{"compound": "Ti4NbMo3C4", "space_group": "R3m", "method": "r²SCAN+SOC", "volume per atom [Å³ per atom]": 13}
{"compound": "beta-gallium(III) oxide", "space_group": "C2/m", "system": "+2% biaxial strain in (001), no Poisson relaxation", "method": "DFT-PBEsol", "E_strained − E_unstrained [meV atom⁻¹]": 10.12, "⟨σ_∥⟩ (tension positive) [GPa]": 7.413}
{"compound": "Sc2ZrCo3", "space_group": "P4/mmm", "method": "DFT-HSE06", "N(E) within ~0.4 eV of E_F [states/eV per atom]": 0.381, "spin polarisation near the Fermi level [%]": 15.95, "maximum local spin moment [μ_B]": 1.559}
{"compound": "Ta2ZrMoC4", "space_group": "Pmmm", "method": "PET-OMat-S (machine-learned potential)", "formation enthalpy [eV per atom]": -0.5}